DFT results

formula & space group & case & functional & remark & result \\
\hline
zinc-blende AlP & F-43m & interstitial Pd & DD-RSH-CAM & a lower state may be missing; a charge may not be stable; this method missed its lab check on levels & zero phonon line (electron capture at charge +1) 2.20 eV; relaxation energy (electron capture at charge +1) 0.22 eV; mean phonon energy (electron capture at charge +1) 44 meV; lower bound on the Huang Rhys factor (electron capture at charge +1) 4.9; classical barrier to nonradiative capture (electron capture at charge +1) 4.56 eV; emission peak if radiative (electron capture at charge +1) 1.99 eV \\
MgZn₇Se₈ & F4̄3m & Sc_Mg, ordered phase of the alloy & DD-RSH-CAM & this method missed its lab check on levels & zero phonon line (hole capture at charge 0) 3.03 eV; relaxation energy (hole capture at charge 0) 0.30 eV; mean phonon energy (hole capture at charge 0) 26 meV; lower bound on the Huang Rhys factor (hole capture at charge 0) 11.3; classical barrier to nonradiative capture (hole capture at charge 0) 6.28 eV; emission peak if radiative (hole capture at charge 0) 2.73 eV \\
PbZrO3 & Pbam & Au on Pb's site, on the 4h site with 8 O neighbours at a mean 2.73 Å & r2SCAN with HSE06 band edges & this method missed its lab check on levels & zero phonon line (hole capture at charge -3) 2.18 eV; relaxation energy (hole capture at charge -3) 0.92 eV; mean phonon energy (hole capture at charge -3) 40 meV; classical barrier to nonradiative capture (hole capture at charge -3) 0.43 eV; emission width at 300 K (hole capture at charge -3) 0.56 eV \\
C-type Dy₂O₃ & - & Ce_Dy, Wyckoff 8a site, 6-fold coordinated by O, mean neighbour distance 2.28 Å & DD-RSH-CAM & not checked against measurements & zero phonon line (hole capture at charge 0) 4.21 eV; relaxation energy (hole capture at charge 0) 1.41 eV; mean phonon energy (hole capture at charge 0) 67 meV; lower bound on the Huang Rhys factor (hole capture at charge 0) 20.9; classical barrier to nonradiative capture (hole capture at charge 0) 1.40 eV; emission peak if radiative (hole capture at charge 0) 2.81 eV \\
ferroelectric SrBi₂Ta₂O₉ & - & Cu_Bi & HSE06 hybrid DFT & a charge may not be stable; this method missed its lab check on levels & zero phonon line (electron capture at charge 0) 2.64 eV; relaxation energy (electron capture at charge 0) 1.23 eV; mean phonon energy (electron capture at charge 0) 68 meV; lower bound on the Huang Rhys factor (electron capture at charge 0) 18.1; classical barrier to nonradiative capture (electron capture at charge 0) 0.41 eV; emission peak if radiative (electron capture at charge 0) 1.41 eV \\
ceria (CeO₂) & Fm3̄m & Rh_Ce & DD-RSH-CAM & - & zero phonon line (hole capture at charge -2) 2.61 eV; relaxation energy (hole capture at charge -2) 0.76 eV; mean phonon energy (hole capture at charge -2) 65 meV; lower bound on the Huang Rhys factor (hole capture at charge -2) 11.7; classical barrier to nonradiative capture (hole capture at charge -2) 1.13 eV; emission peak if radiative (hole capture at charge -2) 1.85 eV \\
zinc-blende ZnS & - & In_Zn & HSE06 hybrid DFT & a lower state may be missing; a charge may not be stable; this method missed its lab check on levels & zero phonon line (hole capture at charge 0) 3.20 eV; relaxation energy (hole capture at charge 0) 0.67 eV; mean phonon energy (hole capture at charge 0) 35 meV; lower bound on the Huang Rhys factor (hole capture at charge 0) 19.1; classical barrier to nonradiative capture (hole capture at charge 0) 2.41 eV; emission peak if radiative (hole capture at charge 0) 2.53 eV \\
InAl₇N₈ & Cm & Mn_In, ordered phase of the alloy & HSE06 hybrid DFT & this method missed its lab check on levels & zero phonon line (electron capture at charge 0) 2.33 eV; relaxation energy (electron capture at charge 0) 0.80 eV; mean phonon energy (electron capture at charge 0) 85 meV; lower bound on the Huang Rhys factor (electron capture at charge 0) 9.3; classical barrier to nonradiative capture (electron capture at charge 0) 0.74 eV; emission peak if radiative (electron capture at charge 0) 1.54 eV \\